r²SCAN run on 4H-SiC (P63mc), Cl on C's site next to interstitial O, 4H polytype, charge +3, C1 symmetry, local vibrational mode: the only one, an asymmetric C-O-Si stretch (remark: the structure may be metastable in r2SCAN) finished: change in harmonic vibrational frequency upon ¹⁸O labeling of the ¹⁶O atom of the defect = -36.4 cm⁻¹, Δν_harm (¹²C→¹³C, one C at 1.43 Å from defect O) = -16.4 cm⁻¹
r²SCAN run on α-Al2O3 (#167), complex of an O interstitial and an O interstitial, charge 0, C2 symmetry, local vibrational mode: the highest of 4 found about its light atoms (remark: its lab check passed, but had no case like this; the structure may be metastable in r2SCAN) finished: harmonic wavenumber shift Δν̃ of the doubly ¹⁸O-labeled defect relative to the ¹⁶O/¹⁶O defect = -34.9 cm⁻¹
r²SCAN run on diamond cubic Si, complex of substitutional N and O in an interstitial position, charge 0, C1 symmetry, local vibrational mode: the highest of 4, an asymmetric Si-O-Si stretch finished: change in harmonic vibrational frequency upon ¹⁸O labeling of the ¹⁶O atom of the defect = -48.8 cm⁻¹
r²SCAN run on wurtzite GaN (P63mc), B on Ga's site next to F on N's site, charge +2, Cs symmetry, local vibrational mode: the 7th highest of 9, in a phonon gap (remark: its lab check passed, but had no case like this) finished: ¹¹B→¹⁰B isotope shift of the harmonic frequency for the defect's B atom = 4.9 cm⁻¹
r²SCAN run on β-Si3N4, complex of substitutional C on the Si site and substitutional Hf on the Si site, charge 0, C1 but nearly Cs symmetry, local vibrational mode: the 2nd highest of 2 (remark: may lie within the host's longitudinal optical band) finished: ¹²C→¹³C isotope shift of the harmonic frequency for the defect's C atom = -23.8 cm⁻¹
r²SCAN run on m-ZrO2, complex of substitutional Hf on the Zr site and H in an interstitial position, charge +1, C1 symmetry, local vibrational mode: the highest of 2, mainly a stretch of O-H finished: deuterium isotopic shift Δν in the harmonic approximation (D substituted for the defect H) = -958.3 cm⁻¹, harmonic H/D frequency ratio with the defect's H replaced by D = 1.375, ¹⁶O → ¹⁸O isotope shift of the harmonic frequency for an O atom 0.98 Å from the defect H atom = -10.9 cm⁻¹
r²SCAN run on β-Ga2O3, complex of substitutional C on the O site and substitutional Hf on the Ga site, charge -1, at a 6-fold site of Ga and a 4-fold site of O, C1 symmetry, local vibrational mode: the only one, mainly a stretch of Ga-C (remark: its lab check passed, but had no case like this) finished: ¹²C→¹³C isotope shift of the harmonic frequency for the defect's C atom = -32.3 cm⁻¹
r²SCAN run on m-HfO2, complex of substitutional Mg on the Hf site and H in an interstitial position, charge -1, C1 symmetry, local vibrational mode: the highest of 3, mainly a stretch of O-H (remark: rough, as the stretch pulls hard on its neighbours) finished: deuterium isotopic shift Δν in the harmonic approximation (D substituted for the defect H) = -859.0 cm⁻¹, harmonic H/D frequency ratio with the defect's H replaced by D = 1.371, ¹⁶O → ¹⁸O isotope shift of the harmonic frequency for an O atom 0.99 Å from the defect H atom = -10.8 cm⁻¹
r²SCAN run on monoclinic ZrHfO4 (#7), complex of substitutional Ga on the Hf site and H in an interstitial position, polar orthorhombic phase, Hf and Zr in alternate (001) planes, charge -2, C1 symmetry, local vibrational mode: the 3rd highest of 3 (remark: the structure may be metastable in r2SCAN) finished: deuterium isotopic shift Δν in the harmonic approximation (D substituted for the defect H) = -277.6 cm⁻¹, harmonic H/D frequency ratio with the defect's H replaced by D = 1.330
r²SCAN run on 2H-MoS2 (P63/mmc), C on S's site next to interstitial H, 2H polytype, at the measured lattice, charge -1, C3v symmetry, local vibrational mode: the 2nd highest of 5, a bend or wag of H across its bond to C, 2-fold degenerate finished: ¹²C→¹³C isotope shift of the harmonic frequency for the defect's C atom = -3.5 cm⁻¹
r²SCAN run on 2H-WS2, H in an interstitial position, 2H polytype, at the measured lattice, charge 0, Cs symmetry, local vibrational mode: the 2nd highest of 4, a bend or wag of H across its bond to S finished: deuterium isotopic shift Δν in the harmonic approximation (D substituted for the defect H) = -180.1 cm⁻¹, harmonic H/D frequency ratio with the defect's H replaced by D = 1.375, isotopic shift of the harmonic frequency on replacing ³²S with ³⁴S at one site 1.43 Å from the H atom of the defect = -0.8 cm⁻¹
r²SCAN run on cubic diamond (C), complex of a C interstitial and a C interstitial, charge +1, C2h symmetry, local vibrational mode: the 4th highest of 5 found about its light atoms (remark: the defect has a further local mode, which wasn't calculated) finished: harmonic isotopic shift Δν of the doubly labelled ¹³C₂ defect relative to the ¹²C₂ defect = -10.7 cm⁻¹
r²SCAN run on c-BN, H in an interstitial position, charge -1, C3v symmetry, local vibrational mode: the 2nd highest of 2, a bend or wag of H across its bond to B, 2-fold degenerate finished: deuterium isotopic shift Δν in the harmonic approximation (D substituted for the defect H) = -511.7 cm⁻¹, harmonic H/D frequency ratio with the defect's H replaced by D = 1.362
r²SCAN run on cuprite Cu2O, complex of H in an interstitial position and H in an interstitial position, charge 0, C1 symmetry, local vibrational mode: the 3rd highest of 6 found about its light atoms (remark: the structure may be metastable in r2SCAN; the defect has a further local mode, which wasn't calculated) finished: deuterium isotope shift of the vibrational frequency in the harmonic approximation (both defect H atoms replaced by D) = -356.4 cm⁻¹, ν(H)/ν(D) (harmonic, H → D at both defect H atoms) = 1.396
r²SCAN run on B4 ZnO, complex of substitutional Cu on the Zn site and H in an interstitial position, charge +1, Cs symmetry, local vibrational mode: the 3rd highest of 4, a bend or wag of H across its bond to O finished: ¹⁶O → ¹⁸O isotope shift of the harmonic frequency for an O atom 0.97 Å from the defect H atom = -3.7 cm⁻¹
r²SCAN run on α-quartz SiO2 (P3221), C on Si's site next to interstitial Na, charge +1, C1 symmetry, local vibrational mode: the 3rd highest of 5, in a phonon gap (remark: its lab check passed, but had no case like this) finished: ¹²C→¹³C isotope shift of the harmonic frequency for the defect's C atom = -12.5 cm⁻¹, ¹⁶O → ¹⁸O isotope shift of the harmonic frequency for an O atom 1.36 Å from the defect C atom = -10.5 cm⁻¹
r²SCAN run on bixbyite In2O3 (#206), complex of substitutional Al on the In site and substitutional C on the O site, charge +2, C1 symmetry, local vibrational mode: the 3rd highest of 7 (remark: its lab check passed, but had no case like this; the structure may be metastable in r2SCAN) finished: ¹²C→¹³C isotope shift of the harmonic frequency for the defect's C atom = -6.7 cm⁻¹